DFT results

Cd2MgCl6, Va_Cl^× defect (next to 3 Cd) in a sheet, vs. pure elements, 27 atoms/cell / DFT (LDA) (remark: doubtful: it includes the strain energy of another functional's geometry) / formation energy 3.68 eV
Mo3TeSSe4 (Cm) / GFN1-xTB (tight binding) (remark: doubtful: it relaxed to a cell whose proportions differ from the given one's by over 8%) / volume 19.7 Å³ per atom
Zn2Au2Ba3P4 (P-3m1), Ga_Zn defect, 1 in every 8 substituted / optPBE-vdW / density of states within about 0.4 eV of the Fermi level 0.229 states/eV per atom
A15 W, Ni_W defect (12-fold site), 1 in every 32 substituted / v2-sregTM / density of states within about 0.4 eV of the Fermi level 0.466 states/eV per atom
PbO2 (I4/m), (110) surface, 15.9 Å film / DFT-HSE06 / electron affinity 7.16 eV
LaSrAsSe (R3m), Bi_Se defect, 1 in every 7 substituted / r²SCAN0 (remark: doubtful) / net spin moment of the cell 1 μB
IrCo7Ni2 (C2/m), (110) surface, 9.8 Å film / DFT-HSE06 / computed band gap 0.00 eV
Al2Ga3InP6 (C2), In_i^× defect, periodic cell with 36 atoms / DFT-r2SCAN / largest shift of a host atom 2.376 Å
B19 AuTi martensite, (100) facet, film thickness 13.8 Å / PET-OMat-S (machine-learned potential) / surface energy 1.42 J/m²
epsilon carbide (Fe3C) / DFT-PBEsol / density of states within about 0.4 eV of the Fermi level 0.833 states/eV per atom / spin polarisation near the Fermi level -26.95 % / largest spin moment on one atom 1.783 μB
GaNi5Se8 (I-4m2) / DFT-HSE06 / density of states within about 0.4 eV of the Fermi level 0.489 states/eV per atom
ordered Cd0.5Zn0.5S (Pna21), (100) facet, film thickness 10.2 Å / DFT-r2SCAN / computed smallest direct gap 2.234 eV